Formula; Space group; Theory; Softest optical mode frequency at q = 0 (negative if unstable) [cm^-1]
tetragonal Ag1 Mg1 Zr1; P4/nmm; GGA-PBEsol; 79.76
ScAu8Ga2; C2/m; PET-OMat-S (machine-learned potential); 29.37
rhombohedral Ag6 Au7; R-3m; PET-OMat-S (machine-learned potential); 10.02
tetragonal Fe1 Si2 Ti2; P4/mbm; GGA-PBEsol; 122.6
monoclinic N5 Nb3 Ti2; C2/m; GGA-PBEsol; -59.75
tetragonal B2 C1 Rh2 Th1; I4/mmm; GGA-PBEsol; 97.30
RuZn4; I4/m; GGA-PBEsol; 117.4
monoclinic Ba1 O3 Sn2; C2/c; GGA-PBEsol; 40.73